At the HSE06 level, Ba$_3$AlO$_4$F [#140] shows a computed lowest direct bandgap of 5.512 eV. According to HSE06, CdGaAsSe [#160] has a computed lowest direct bandgap of 1.012 eV.